Simulation summary

crystal	case	theory	remark	result
free-standing (-101) slab of monoclinic (P21/c) HfO2 with 8 cation layers	O → 2 F substitution, 3 per 35 Å² on each side	r2SCAN+rVV10	not checked against measurements	mean cation–anion bond length in cation layer 1 (numbered from the surface, average of the two faces) 2.031 Å; mean cation–anion bond length in cation layer 2 (numbered from the surface, average of the two faces) 2.136 Å; mean cation–anion bond length in cation layer 3 (numbered from the surface, average of the two faces) 2.124 Å; mean cation–anion bond length in cation layer 4 (numbered from the surface, average of the two faces) 2.125 Å
a free-standing (111) film of 5 cation layers cut from polar orthorhombic (Pca21) Hf0.5Zr0.5O2	polar axis c, Hf and Zr in alternate planes, with 4 × (O replaced by NH) on each face per 45 Å² cell	r2SCAN+rVV10	not checked against measurements	mean bond length in cation plane 1 from the P+ surface 2.147 Å; mean bond length in cation plane 2 from the P+ surface 2.134 Å; mean bond length in cation plane 3 from the P+ surface 2.131 Å; mean bond length in cation plane 4 from the P+ surface 2.135 Å; mean bond length in cation plane 5 from the P+ surface 2.161 Å
isolated slab with 5 metal-atom layers built from bulk ferroelectric Pca21 ZrO2 in the (111) orientation	polar axis c, with 1 × (O²⁻ added on the positive face and O²⁻ taken off on the negative face) per 46 Å² cell	r2SCAN+rVV10	not checked against measurements	mean bond length in cation plane 1 from the P+ surface 2.096 Å; mean bond length in cation plane 2 from the P+ surface 2.156 Å; mean bond length in cation plane 3 from the P+ surface 2.171 Å; mean bond length in cation plane 4 from the P+ surface 2.148 Å; mean bond length in cation plane 5 from the P+ surface 2.097 Å